Calculated properties

transition-state theory on optB88-vdW//r²SCAN+rVV10 (no better than guessing on published processes) run on a-Si3N4 (4.3 NH2/nm², 4.3 NH/nm²) vs. a-SiO2 (4.1 OH/nm²), initial uptake of tricarbonyl(trimethylenemethane)ruthenium after the inhibitor acetic acid (100 Pa; a full layer wherever it stays), precursor at 10 Pa (remark: r2SCAN+rVV10 missed its lab check on sticking probabilities; first steps on ideal surfaces, not a film's selectivity; one patch of a glass that a learned potential made; the limits are for a further step that takes 1 s or no time; the reference surface relaxed to a lower form; the slab has a lower form; this approach missed its lab check on selectivity; uptake on Si3N4 is rough; uptake on SiO2 may be too high) finished: lower limit of log10 of the uptake rate on Si3N4 over that on SiO2 (150 °C) = -0.8, upper limit of log10 of the uptake rate on Si3N4 over that on SiO2 (150 °C) = 0.7